Computed values

Q: What does hybrid DFT (HSE06) give for a Si vacancy near the Si2N2O/Si(001) interface (Si side of interface 2, 2.1 Å in, site bound to 4 Si) (remark: one site in one model)?
A: The net spin moment (charge state 0) is 0.00 μB and the shortest distance across the vacancy, Si-Si (charge state 0) is 2.55 Å.

Q: What does r2SCAN ΔSCF on r2SCAN+rVV10 geometries give for a surface Hf atom (bonded to 6 O, and to Cl of the adsorbate; 1.6 Å below the adsorbate-free surface's top heavy atom; one of 2 alike) beside intact adsorbed SOCl2 on (-111)-oriented monoclinic HfO2 after surface hydroxylation (2.3 × 10¹⁴ terminal and 2.3 × 10¹⁴ bridging OH groups/cm²) (0.76 nm⁻² coverage) (remark: its lab check passed, but had no case like this; partly dissociated, with a bond stretched by over 18%; its calibration, in a metal, may not carry over; at best metastable, as a reacted form is lower; less sure for a transition metal in a compound)?
A: The core-level Hf 4f7/2 binding energy (from the vacuum level of the adsorbate-free surface, calibrated to one measured line) is 21.52 eV.

Q: What does PBE0-D3(BJ)/SMD//B3LYP-D4 give for the aqueous cleavage of the Ge-H bond of GeH3-H by OH⁻ with N(CH3)4⁺ (associative mechanism, 3 additional explicit waters, preformed etchant complex at 1 mol/L) (remark: this method missed its lab check)?
A: The Gibbs energy of the reactant complex relative to the separated reactants (25 °C) is 18.0 kJ/mol, the Gibbs energy of the first intermediate relative to the separated reactants (adduct, 25 °C) is 99.3 kJ/mol, the Gibbs energy of the second intermediate relative to the separated reactants (with the bond broken and a new group on the center, 25 °C) is 94.2 kJ/mol and the Gibbs energy of the product complex relative to the separated reactants (25 °C) is 16.3 kJ/mol.

Task: estimate the PBEsol ΔSCF on r2SCAN+rVV10 geometries result for a surface Sn atom (bonded to 5 O, and to F of the adsorbate; 1.4 Å below the adsorbate-free surface's top heavy atom) beside reacted MoF6 (split into F5Mo (on O and Sn) and F (on Sn)) on bare rutile SnO2(110) (coverage 0.78 per nm²) (remark: its lab check passed, but had no case like this; its calibration, in a metal, may not carry over; other products may be lower).
Answer: core-level Sn 3d5/2 binding energy (from the vacuum level of the adsorbate-free surface, calibrated to one measured line) 492.67 eV

Task: estimate the HSE06 on r2SCAN geometries result for a Zn atom (bonded to 4 O; 2.85 Å from the defect) at an O vacancy holding one H (charge +1; as H on metal; the missing O was bonded to 1 Ga and 2 Zn; nearest metals Zn at 2.0 Å, Ga at 2.1 Å, Zn at 2.3 Å, Ga at 2.9 Å and Ga at 3.2 Å) in Ga-Zn-O in the amorphous phase (Ga:Zn at. ratio 1:1) (remark: such values missed their lab check; a learned potential made the glass).
Answer: quadrupole coupling C_Q of ⁶⁷Zn 20.5 MHz

Q: What does hybrid DFT (HSE06) give for a pair made of a substitutional silicon impurity at the aluminum site and a substitutional zirconium impurity at the aluminum site in wurtzite aluminum nitride (charge +1, spin 1/2, about C1 symmetry, nucleus: N with 1 Si at 1.73 Å, 2 Al at 1.91 to 1.92 Å and 1 Zr at 2.16 Å, 2.16 Å from the atom with the most spin)?
A: The principal ¹⁴N hyperfine value (smallest in size) is 0.85 MHz, the principal ¹⁴N hyperfine value (middle in size) is 1.15 MHz, the principal ¹⁴N hyperfine value (largest in size) is 5.15 MHz and the core-polarization part of the isotropic ¹⁴N hyperfine coupling is -0.46 MHz.

Task: estimate the r2SCAN+rVV10 result for vacancy-compensated Ca-doped Hf0.25Zr0.75O2 in the antipolar Pbca structure, 6.25% Ca on cation sites, 3.12% V_O on O sites (σ = 0, single SQS configuration, Zr23Hf7Ca2O62).
Answer: effective coordination number of O 3.4 and mean bond length of O 2.141 Å

Task: estimate the r2SCAN+rVV10 result for a surface Si atom (bonded to F and 3 O, and to N of the adsorbate; 1.2 Å below the adsorbate-free surface's top heavy atom) beside intact adsorbed Sn(NMe2)4 on fluorine-terminated (101) surface of α-cristobalite SiO2 with 4.9 F atoms/nm² (0.61 nm⁻² coverage).
Answer: bond length Si-F 1.64 Å, shortest bond length Si-O 1.64 Å, longest bond length Si-O 1.71 Å and bond length Si-N (to the adsorbate) 1.99 Å

Q: What does binary-encounter-Bethe (BEB) theory on G0W0 levels//ωB97X-D3(BJ) give for gaseous AlH(NEtMe) (name: (ethylmethylamido)hydridoaluminium) (remark: not checked against measurements)?
A: The electron-impact ionization rate coefficient (Maxwellian electrons, kT = 2 eV) is 8.2e-16 m³/s, the electron-impact ionization rate coefficient (Maxwellian electrons, kT = 3 eV) is 5e-15 m³/s, the electron-impact ionization rate coefficient (Maxwellian electrons, kT = 5 eV) is 2.6e-14 m³/s and the electron-impact ionization rate coefficient (Maxwellian electrons, kT = 10 eV) is 1.2e-13 m³/s.

Q: What does r2SCAN-D4/SMD//B3LYP-D4 give for the HF2⁻-mediated aqueous cleavage, with NH4⁺, of the Si-Si bond of Si(OH)F-Si on a cage edge, in a ten-atom silicon cluster model capped with H mimicking a (100) face (associative mechanism, 3 additional explicit waters, preformed etchant complex at 1 mol/L) (remark: this method missed its lab check)?
A: The Gibbs energy of the reactant complex relative to the separated reactants (25 °C) is 12.5 kJ/mol, the Gibbs energy of the first transition state relative to the separated reactants (Si-F forms and 2 H transfers, 25 °C) is 31.2 kJ/mol, the Gibbs energy of the first intermediate relative to the separated reactants (adduct, 25 °C) is 12.1 kJ/mol, the Gibbs energy of the second transition state relative to the separated reactants (Si-Si breaks, 25 °C) is 44.7 kJ/mol, the Gibbs energy of the second intermediate relative to the separated reactants (with the bond broken and a new group on the center, 25 °C) is 29.5 kJ/mol and the Gibbs energy of the product complex relative to the separated reactants (25 °C) is -101.2 kJ/mol.

Task: estimate the DD-r2SCAN result for Mg on Ti's site in anatase TiO2 (space group I41/amd) (net spin 2 μB at charge +2 and 1 μB at charge +1) (remark: the same atoms are lower as another defect; from an extrapolated curve; such barriers missed their lab check, and real ones can be far lower).
Answer: classical capture barrier from the configuration-coordinate curves (electron capture at charge +2) 0.52 eV and Marcus capture barrier (electron capture at charge +2) 0.61 eV

Task: estimate the r2SCAN ΔSCF on HSE06 geometries result for a C atom (bonded to 1 H at 1.09 Å, 1 C at 1.70 Å and 2 Si at 1.86 to 1.87 Å; 3.8 Å from the defect's centre; 0.1 Å into the amorphous SiO2 from the interface at the Si face (0001) of 4H-SiC) at an O vacancy (charge +2; 2.7 Å into the amorphous SiO2 from the interface at the Si face (0001) of 4H-SiC) in a stack of SiO2 on the basal planes of 4H-SiC (remark: atoms' shifts narrowly missed their lab check; one small model of the interface; a final state kept from drawing electrons into an empty level; not converged with the cell's size).
Answer: core-level C 1s binding-energy shift (relative to the same atom without the defect) 2.37 eV